First-principles data

According to DFT (r2SCAN), Ni2CuSi [I4/mmm] has a K_0 of 218 GPa.
At the DFT-PBEsol level, orthorhombic Pb₃PdNi [Pnma, #62] shows a K_0 of 83 GPa.
According to DFT (r2SCAN), monoclinic CoHo₃I₃ [P2₁/m, #11] has a K_0 of 21 GPa.
According to DFT (r2SCAN), BiBO3 [R-3c] has a K_0 of 132 GPa.
According to DFT (r2SCAN), orthorhombic GaPt₃Ge₅ [Pmn2₁, #31] has a K_0 of 118 GPa.
At the DFT (r2SCAN) level, cubic Pb₆LaCa [Fm3̄m, #225] shows a K_0 of 47 GPa.
According to r²SCAN+U, rhombohedral Al₂ZnSiO₆ [R3, #146] has a K_0 of 248 GPa.
According to r²SCAN+rVV10, rhombohedral Sb₂P₆TeO₂₃ [R3̄, #148] has a K_0 of 52 GPa.
According to r²SCAN+U+rVV10, NaCuO2 [Pmmn] has a K_0 of 87 GPa.
According to DFT (r2SCAN), tetragonal BiBaTlTeO₆ [P4/nmm, #129] has a K_0 of 122 GPa.
According to DFT (r2SCAN), tetragonal WTaN [P4/nmm, #129] has a K_0 of 340 GPa.
According to DFT (r2SCAN), tetragonal Sc₃AsS₃ [P4₁, #76] has a K_0 of 67 GPa.